DFT results

a-InGaZnO4 (6.9 OH/nm²), surface Ga atom (bonded to 3 O, and to N of the adsorbate; 1.1 Å below the adsorbate-free surface's top heavy atom) beside the adsorbed product of the step O-Zr(C5H5)(NMe2)2* + H2O → O-Zr(C5H5)(NMe2)(OH)* + HNMe2 (earlier: ZrCp(NMe2)3 binds at O-H and loses NMe2 as HNMe2), 0.86 nm⁻² coverage by r2SCAN ΔSCF on r2SCAN+rVV10 geometries (remark: its lab check passed, but had no case like this; one small patch, and a learned potential made the glass; the surface is metastable, as it has a lower form; its calibration, in a metal, may not carry over; the product may have lower forms) -> Ga 2p3/2 binding energy (referenced to the vacuum level of the adsorbate-free surface, calibrated to one measured line) 1121.93 eV
monoclinic HfO2, N(i)-Ti(Hf) complex, total magnetic moment 1 μB for q = 0 and 0 μB for q = -1 by HISS (remark: one charge is never the lowest (negative U); such values missed their lab check) -> Franck–Condon shift d_FC in charge state 0, from the geometry of charge state -1 1.60 eV, S_HR in charge state 0, from the geometry of charge state -1 47, 1D effective phonon energy ħΩ, charge 0, 0/-1 CCD 30 meV, Franck–Condon shift d_FC in charge state -1, from the geometry of charge state 0 1.64 eV, S_HR in charge state -1, from the geometry of charge state 0 42, 1D effective phonon energy ħΩ, charge -1, 0/-1 CCD 35 meV
(NH2 + H)/AlN(10-10) at full coverage (one NH2 atop each surface Al, one H atop each surface N), band of the bend of NH bonded to Al and Hf (mixed with the bend of NH bonded to three Al; the higher in wavenumber of 2 such; one mode per cell) at the reacting site before the step N-H* + N-Hf(NH2)3* → (N)2Hf(NH2)2* + NH3 (earlier: HfCl4 binds at N-H and loses Cl as HCl, then NH3 replaces the grafted group's Cl with NH2, releasing HCl (three times)), supercell cross-section 0.9 nm² by r2SCAN+rVV10 -> harmonic vibrational frequency 906 cm-1
SiO2(101) (α-cristobalite, 4.9 single silanols/nm²), band of the scissor of CH2 bonded to two C (mixed with the bend of CH bonded to two C and Ru; 2 modes per cell) at the reacting site after the step Ru(chd)(CO)3 → Ru(chd)(CO)2* + CO (chd = 1,3-cyclohexadiene), supercell cross-section 1.6 nm² by r2SCAN+rVV10 (remark: not checked against measurements; the product may have lower forms) -> surface-normal component of the infrared intensity per cell 0.6 km/mol